[r²SCAN] Al3Ir (P63/mmc), Ir vacancy (remark: not checked against measurements; its lowest form is Al vacancy plus Al on Ir's site; a lower path may exist; may depend on the cell's size; may not be converged with the cell's size; uses lower magnetic states in which it wasn't relaxed; the crystal distorts easily, so it may depend on the cell): ΔVm for basal-plane hops = 4.5 Å3, effective attempt frequency from the Vineyard formula, within the basal plane = 11 THz, modulus of the saddle-point imaginary phonon frequency for migration perpendicular to the c axis = 3.6 THz
[RPBE on r2SCAN+rVV10 geometries] shorted metal-ferroelectric-metal structure of Pca2_1 ZrO2(001) with W(110) as top and bottom electrodes, 8 cation planes thick, bcc W strained to fit the film, abrupt single-domain model, polarization counted from cubic fluorite, with 1/2 N added for each outermost cation at its top interface (remark: not checked against measurements): ΦBn(P↑) − ΦBn(P↓), averaged over both interfaces = -0.17 eV, ΔE (Pup state minus P_down state) = 0.07 J/m^2
[r2SCAN ΔSCF] a-GaZnO (Ga:Zn = 5:1), Ga atom (neighbours O at 1.91, 1.92, 1.92, 1.94 and 2.07 Å; nearest metal Ga at 2.78 Å), melt-quench model no. 6, without defects (remark: not checked against measurements; a learned potential made the glass): XPS chemical shift ΔEb of the Ga 2p level relative to its mean in the defect-free film = -0.04 eV
[RPBE//rev-vdW-DF2] TiF4* + H* → TiF3* + HF* step on C54-structured TiSi2(131) with Si/Ti termination, Miller indices referred to axes a < b < c (remark: this method puts whole depositions too far uphill): reaction energy with each species adsorbed separately = 0.45 eV
[r2SCAN+rVV10] sodium- and aluminum-codoped wurtzite ZnO, with 8.33% and 8.33% of cation sites occupied, respectively, cell relaxed to zero stress, single Zn40Na4Al4O48 SQS, lowest-energy polarization inversion path found with no imposed uniformity, 48 f.u. (remark: not checked against measurements): energy barrier to polarisation reversal, ΔEb = 52.9 meV per formula unit
[PBEsol] cubic Mo (Im-3m, cubic), randomly placed Mg atoms on Mo sites, 3.0 defects per 100 lattice sites: DOS at EF = 0.54 states/(eV atom)
[RPBE on rescaled r2SCAN geometries] hexagonal MoP (P-6m2, hexagonal), free-standing 0.65 nm thick (11-20) film, 4 atomic planes, ordered array of 5.6 Cl adatoms per nm² on the upper surface (remark: not checked against measurements; the adsorbed atoms are so close that they probably repel and overlap): energy of adsorption per chlorine atom from 1/2 Cl2, negative when bound, neglecting zero-point vibrations = -2.13 eV
[r2SCAN ΔSCF on r2SCAN+rVV10 geometries] uncovered (0001) face of cobalt, C atom (in CH3; bonded to 3 H, and to 3 Co of the surface) of reacted SiMe3(NHSiMe3) (split into C5H16NSi2 (on Co) and CH3 (on Co)), surface coverage 0.68 nm⁻² (remark: not checked against measurements; other products may be lower): core-level C 1s binding-energy shift (relative to C bonded to 3 H and Si in gaseous SiMe3(NHSiMe3), after adding the adsorbate-free surface's work function) = -0.82 eV, initial-state part of the C 1s shift (relative to C bonded to 3 H and Si in gaseous SiMe3(NHSiMe3), after adding the adsorbate-free surface's work function) = 2.35 eV, final-state (screening) part of the C 1s shift (relative to C bonded to 3 H and Si in gaseous SiMe3(NHSiMe3), after adding the adsorbate-free surface's work function) = -3.17 eV
[r2SCAN with HSE06 band edges] cubic ordered In0.25Al0.75As (P-43m, cubic), ruthenium-on-indium substitution, ordered phase of the alloy, optimal growth conditions for incorporation, chemical potentials of -0.6 eV (Ru) and -0.41 eV (In) relative to their elemental references (remark: not checked against measurements): defect formation energy of the +2 charge state for EF at the valence band edge = 2.12 eV, defect formation energy of the +1 charge state for EF at the valence band edge = 1.73 eV, defect formation energy of the 0 charge state for EF at the valence band edge = 2.66 eV, defect formation energy of the -1 charge state for EF at the valence band edge = 4.21 eV, defect formation energy of the -2 charge state for EF at the valence band edge = 6.10 eV, defect formation energy E^f for a mid-gap Fermi level = 2.66 eV
[PBEsol] InGaZnO4 (amorphous, surface OH: 6.9 nm⁻²), band of the antisymmetric Si-H stretch of SiH2 bonded to two O (one mode per cell) at the reacting site after the step O-SiH2(NEt2)* + H2O → O-SiH2(OH)* + HNEt2 (earlier: SiH2(NEt2)2 binds at O-H and loses NEt2 as HNEt2), computational cell 1.2 nm² in area (remark: such values missed their lab check in r2SCAN+rVV10; one small patch, and a learned potential made the glass; the product may have lower forms): harmonic frequency = 2030 cm^-1
[PBEsol ΔSCF on HSE06 geometries] amorphous InGa3Zn2O8 capped with amorphous Al2O3, O atom (bonded to 3 Al at 1.78 to 1.95 Å and 1 Zn at 2.01 Å; 1.1 Å into the amorphous Al2O3 from the interface) in a stack (remark: atoms' shifts narrowly missed their lab check; one small model of the interface): O 1s binding energy shift relative to the average inside the amorphous Al2O3 = 0.43 eV, O 1s binding energy shift without final-state screening, measured from the average line inside the amorphous Al2O3 = 0.62 eV, O 1s final-state shift vs. the mean BE inside the a-Al2O3 layer = -0.19 eV
[DD-r2SCAN] rutile GeO2 (P4_2/mnm, tetragonal), chromium-on-germanium substitution, minimum-energy configuration at every charge state (remark: not checked against measurements): (+1/0) donor level above the valence band = 0.42 eV, pressure coefficient of ε(+1/0) − EV = 3 meV/GPa, rate of change with pressure of EC − ET for the (+1/0) level = 49 meV/GPa
[r2SCAN on r2SCAN+rVV10 geometries] a free-standing (100) film of 6 cation layers cut from polar orthorhombic (Pca21) Hf0.5Zr0.5O2, polar axis c, Hf and Zr in alternate planes, 1×2 cell, bare, doped with 1 Ce for Hf per 51 Å² cell, dopants in the second cation layer at the face with the lower vacuum level before doping (remark: the same calculation in r2SCAN+rVV10 missed its lab check): E_seg(Ce) vs. slab center, negative means segregation is favored = -0.065 eV per Ce
[DD-PBE0 on HSE06 geometries] wurtzite GaN (P63mc), Cd on Ga's site next to Si on Ga's site, charge +1, spin 1/2, about C1 symmetry, nucleus: Ga with 4 N at 1.93 to 1.95 Å, 1.95 Å from the atom with the most spin, the lower in isotropic coupling's size of 2 such (remark: the isotropic part lacks core polarization): ⁶⁹Ga isotropic hyperfine coupling = -78.2 MHz, anisotropic part (A∥ − a_iso)/2 of the ⁶⁹Ga hyperfine interaction = 1.55 MHz
[harmonic transition-state theory on RPBE//rev-vdW-DF2] decomposition of surface-bound SiH2I2 to surface-bound SiHI2 and H on Si-terminated MnP-type RhSi(011) (b < a < c) bearing a F precoverage of 10.1 per nm², slab area 1.58 × 10⁻¹⁴ cm² per cell (remark: the layer has a lower arrangement that the search missed; the barrier may be too high, as the path starts above the reactants' lowest state; the surface itself rearranges; counts from the reactant's rearranged layer; the top may be too high, as its layer is in a higher form than the reactant's; may include a further rebuilding of the surface): log10(sr) at 300 °C, with sr the reactive sticking coefficient without blocking by the layer = -26.2
[transition-state theory on RPBE//r2SCAN+rVV10] Cl/Si0.5Ge0.5(100)-(2×1) at a coverage of one Cl on each dimer atom, etch step (*Ge)2GeCl2 → the surface without it + GeCl2(g) (GeCl2 leaving; once the site has reacted with 1 HCl), at the Ge that starts bonded to Cl at 2.17, Cl at 2.18, Ge at 2.45 and Ge at 2.46 Å, whose 2.45 Å bond breaks, whose 2.46 Å bond breaks, 1.22 nm² cell (remark: r2SCAN+rVV10 missed its lab check on barriers; includes the strain of a crowded layer; one random arrangement of the alloy; the products lie above the transition state; this method's largest rise lies between other states): log₁₀ k at 25 °C (barrier crossing, k in s⁻¹) = 5.3, log₁₀ k at 250 °C (barrier crossing, k in s⁻¹) = 9.3, log₁₀ k at 600 °C (barrier crossing, k in s⁻¹) = 11.5